With rev-vdW-DF2, we obtain for the loss of one H atom from adsorbed SiHCl to the Ru(0001) surface, leaving SiCl* and H* (remark: not checked against measurements) a reaction energy with each species adsorbed separately of -0.35 eV.
With rev-vdW-DF2, we obtain for the loss of one F atom from adsorbed BH2F to the Mo(111) surface, leaving BH2* and F* (remark: not checked against measurements) a reaction energy with each species adsorbed separately of -0.61 eV.
With ωB97M-V//r2SCAN+rVV10, we obtain for the reaction PH3 → PH2* + H* (with the H going to the surface's O, opening one of the surface's Si-O bonds) on methylated amorphous SiO2 (a model of SiOCH), with 2.8 Si-CH3 and 1.4 OH per nm² (1.45 nm² cell) (remark: not checked against measurements; one patch of a glass that a learned potential made; the slab may have a lower form) an energy of the adsorbed products relative to the separated reactants of 1.39 eV.